Calculated properties

r²SCAN predicts that tetragonal MnNiTa2 [P4/mmm] (on the lattice of Ta2MnRu) has a theoretical energy gap of 0.00 eV.

GGA-PBEsol predicts that BaSrCaFeO6 [I-4m2] has a theoretical energy gap of 0.00 eV.